Simulation summary

We ran r2SCAN+U on CaFeF₆ in P-1, no. 2 (remark: the magnetic order is undecided) and found that its largest site-resolved magnetic moment is 3.29 μB, its spontaneous magnetization is 0.00 T and its energetic preference for ferromagnetism over the lowest-lying alternative ordering is -0.5 meV per magnetic atom.

We ran r²SCAN on HgV4O8 in I4/m and found that its largest site-resolved magnetic moment is 0.94 μB, its spontaneous magnetization is 0.36 T, its unsigned degree of spin polarisation at EF is 92 % and its energetic preference for ferromagnetism over the lowest-lying alternative ordering is 17 meV per magnetic atom.